First-principles data

Compound  Symmetry  System  Method  Result
Mo$_{2}$Si  P$\bar{3}$1m  (0001) biaxial strain, ε = +0.75%  GGA-PBEsol  volume 17 Å³/atom
CrFCl$_{2}$  Immm  (001) biaxial strain, ε = +1%  r2SCAN+rVV10  longest distance from Cr to its first shell of neighbours 1.936 Å; strain normal to the (001) plane -0.966 %